First-principles data

With HSE06, we obtain for tetragonal BaAg2In2(100) (space group P4/nmm) (d_slab = 9.5 Å) a N(E) within ~0.2 eV of EF of 0.625 states/eV per atom.
With LDA, we obtain for hexagonal Zr6FeGa2 (space group P-62m) a theoretical electronic band gap of 0.00 eV.